Compound, Case, Theory, Remark, "Work function shift relative to the uncoated surface, from the vacuum potential step in the absence of band bending [eV]"
adsorbate-free α-Al2O3(0001), "ordered monolayer of the phosphonic acid C11H23O3P (R-PO(OH)2 → RPO3H* + H*, R = undec-10-enyl, H* on a surface anion), 5.11 molecules/nm², 1 per cell", optB88-vdW on rev-vdW-DF2 geometries, "this kind of calculation missed its lab check; such changes were mostly too negative; protons moved, so the layer isn't quite the equation's product; includes a rearrangement of the surface", 0.25